Simulation summary

[r2SCAN] indium rhodium oxide (In2Rh3O8) (space group C2/m, No. 12): V_zz at the In nucleus = -6.93 ×10²¹ V/m², η_Q(In) = 0.58, size of the In NMR quadrupolar coupling C_Q = 129 MHz, highest In NQR frequency = 21.0 MHz
[r2SCAN] BiI3O9 (space group P2_1/c, No. 14): V_zz at the Bi nucleus = 8.09 ×10²¹ V/m², η_Q(Bi) = 0.94, size of the Bi NMR quadrupolar coupling C_Q = 82.6 MHz, highest Bi NQR frequency = 12.7 MHz
[r2SCAN] PrSr2SbO6 (space group P2_1/c, No. 14): V_zz at the Sr nucleus = -5.21 ×10²¹ V/m², η_Q(Sr) = 0.11, size of the Sr NMR quadrupolar coupling C_Q = 38.4 MHz, highest Sr NQR frequency = 6.40 MHz, V_zz at the Sb nucleus = 1.29 ×10²¹ V/m², η_Q(Sb) = 0.98
[r2SCAN] iron molybdenum silicide (Fe2MoSi) (space group P4/mmm, No. 123): V_zz at the Fe nucleus = -4.11 ×10²¹ V/m², η_Q(Fe) = 0.00, V_zz at the Mo nucleus = 6.57 ×10²¹ V/m², η_Q(Mo) = 0.00, size of the Mo NMR quadrupolar coupling C_Q = 3.49 MHz, highest Mo NQR frequency = 1.05 MHz
[r2SCAN] Y6ON5 (space group C2/m, No. 12): V_zz at the O nucleus = 0.05 ×10²¹ V/m², η_Q(O) = 0.95, size of the O NMR quadrupolar coupling C_Q = 0.028 MHz, highest O NQR frequency = 0.008 MHz
[r²SCAN+rVV10] Rb2GeBr2Cl4 (space group I4/mmm, No. 139): V_zz at the Rb nucleus = 0.61 ×10²¹ V/m², η_Q(Rb) = 0.00, size of the Rb NMR quadrupolar coupling C_Q = 1.97 MHz, highest Rb NQR frequency = 0.987 MHz, V_zz at the Ge nucleus = -0.24 ×10²¹ V/m², η_Q(Ge) = 0.00
[r2SCAN] indium hafnium fluoride (In3HfF7) (space group Cm, No. 8): V_zz at the Hf nucleus = 4.50 ×10²¹ V/m², η_Q(Hf) = 0.98, size of the Hf NMR quadrupolar coupling C_Q = 366 MHz, highest Hf NQR frequency = 70.4 MHz
[r²SCAN+rVV10] CuC5O2N2H3Br (space group Pmc2_1, No. 26): V_zz at the Cu nucleus = -3.19 ×10²¹ V/m², η_Q(Cu) = 0.52, size of the Cu NMR quadrupolar coupling C_Q = 17.0 MHz, highest Cu NQR frequency = 8.87 MHz, V_zz at the O nucleus = -10.6 ×10²¹ V/m², η_Q(O) = 0.80
[r2SCAN] Ca-Ga-Sn compound Ca2Ga5Sn (space group Cmcm, No. 63): V_zz at the Sn nucleus = -11.8 ×10²¹ V/m², η_Q(Sn) = 0.07
[r2SCAN] La-Pd-Ga compound LaPd5Ga2 (space group Immm, No. 71): V_zz at the La nucleus = -3.25 ×10²¹ V/m², η_Q(La) = 0.93, size of the La NMR quadrupolar coupling C_Q = 16.2 MHz, highest La NQR frequency = 3.14 MHz, V_zz at the Ga nucleus = 4.88 ×10²¹ V/m², η_Q(Ga) = 0.52
[r2SCAN] ordered Sr0.25Ca0.75Sn3 (space group P4/mmm, No. 123): V_zz at the Sr nucleus = 0.80 ×10²¹ V/m², η_Q(Sr) = 0.00, size of the Sr NMR quadrupolar coupling C_Q = 5.88 MHz, highest Sr NQR frequency = 0.980 MHz
[r2SCAN] Fe2RuSi (space group Pmmm): V_zz at the Ru nucleus = -3.19 ×10²¹ V/m², η_Q(Ru) = 0.04, size of the Ru NMR quadrupolar coupling C_Q = 35.4 MHz, highest Ru NQR frequency = 10.6 MHz, V_zz at the Si nucleus = -2.69 ×10²¹ V/m², η_Q(Si) = 0.31
[r²SCAN+rVV10] TcRbO2F4 (space group P-42_1m, No. 113): V_zz at the Rb nucleus = 2.39 ×10²¹ V/m², η_Q(Rb) = 0.67, size of the Rb NMR quadrupolar coupling C_Q = 7.73 MHz, highest Rb NQR frequency = 4.15 MHz, V_zz at the Tc nucleus = 11.0 ×10²¹ V/m², η_Q(Tc) = 0.77
[r²SCAN+rVV10] Na2PuZr2Te6 (space group C2/m): V_zz at the Na nucleus = 0.10 ×10²¹ V/m², η_Q(Na) = 0.73, size of the Na NMR quadrupolar coupling C_Q = 0.256 MHz, highest Na NQR frequency = 0.139 MHz, V_zz at the Zr nucleus = -2.52 ×10²¹ V/m², η_Q(Zr) = 0.25
[r²SCAN+U] lithium calcium uranium fluoride (LiCaUF8) (space group I-4, No. 82): V_zz at the Li nucleus = 0.128 ×10²¹ V/m², η_Q(Li) = 0.00, size of the Li NMR quadrupolar coupling C_Q = 0.124 MHz, highest Li NQR frequency = 0.062 MHz, V_zz at the Ca nucleus = -0.38 ×10²¹ V/m², η_Q(Ca) = 0.00
[r²SCAN+rVV10] C4H8Cl2GeO2 (space group C2/c, No. 15): V_zz at the Ge nucleus = 14.7 ×10²¹ V/m², η_Q(Ge) = 0.95, size of the Ge NMR quadrupolar coupling C_Q = 69.7 MHz, highest Ge NQR frequency = 10.7 MHz, V_zz at the O nucleus = -17.7 ×10²¹ V/m², η_Q(O) = 0.77